First-principles data

Within r2SCAN, PdCr2O6 (P42/mnm) is found to have a total magnetic moment per atom of 0.0 Bohr magnetons per atom.

BC$_2$N (Cm) was studied in r2SCAN, where its average volume per atom equals 9 Å3/atom.